Calculations on orthorhombic Au₂CuMg₃ (No. 65) with DFT (PBEsol) yield a formation energy of -0.4 eV/atom.

With DFT (PBEsol), we obtain for Sr4YSc7O16 (Pm) (at 4 GPa) a volume of 12 Å³/atom.

Calculations on monoclinic CdMg₂Se₄Zn (No. 8) with HISS yield a calculated band gap of 3.0 eV.

Calculations on tetragonal CuGe₂MnY (No. 119) (-1.5% axial strain in the [110] direction) with PBEsol+DMFT yield a largest lasting moment of a d shell in the paramagnet of 3.094 μB and a largest instantaneous moment of a d shell of 3.330 μB.

With HISS, we obtain for monoclinic Pt₂S₅TaTe (No. 8) a calculated band gap of 0.0 eV.

Calculations on 2H-Se₂V with r2SCAN-L yield a magnetic moment of 0.3 μB/atom.

With DFT (PBEsol), we obtain for rhombohedral CrMn₃Mo₂ (No. 166) ((0001) plane strained biaxially by +0.5%) a density of states within about 0.2 eV of the Fermi level of 1.465 states/eV per atom, an energy relative to the unstrained cell of 0.823 meV/atom and a mean in-plane stress, positive in tension of 2.323 GPa.

Calculations on rhombohedral NaScSe₂ (No. 160) with DFT (r2SCAN) yield a static dielectric constant of 15.